DFT results

| formula | method | nearest-neighbor Co distance at the lowest-energy site [angstrom] | height h at the preferred adsorption site, above the top atom of the clean surface [angstrom] | Bader charge in the ground-state adsorption site [e] | Hirshfeld spin moment (absolute value) of the adsorbed atom at its global-minimum adsorption site [Bohr magnetons] | hcp−fcc hollow-site energy difference [eV] |
|---|---|---|---|---|---|---|
| single Cu atom adsorbed on Co(0001) | RPBE | 2.44 | 1.95 | 0.00 | 0.09 | -0.019 |